Simulation summary

Formula & Case & Functional & Remark & Result \\
\hline
the reaction SiH4* + Cl* → SiH3* + HCl* on Si-terminated C54-TiSi2(111) precovered with 10.3 Cl per nm² & 1.36 nm² cell & r2SCAN+rVV10//rev-vdW-DF2 & not checked against measurements; the surface itself rearranges; the layer rearranges into a lower form than its reference; an adsorbed state may be short-lived; the layer has a lower arrangement that the search missed; may include a further rebuilding of the surface & reaction energy (each species adsorbed separately) 0.98 eV \\
Cl/Si(111) with one Cl atop every surface Si atom & recoil ejection of Cl from the surface, kick 25° from the outward normal at a random open azimuth to the Cl atom, which has 1 Cl-Si bond to the surface and is outermost, 1.15 nm² cell at 0 K, one trajectory after a recoil of 5.496 eV & r2SCAN molecular dynamics & - & greatest force pulling the Cl back 2.79 eV/Å; rise of the Cl at the greatest force 0.47 Å; angle of its flight from the normal (as the Cl comes clear) 38 degrees; kinetic energy of its lateral motion (as the Cl comes clear) 0.36 eV; kinetic energy of the slab (as the Cl comes clear) 0.51 eV; largest displacement in the slab (as the Cl comes clear) 0.16 Å \\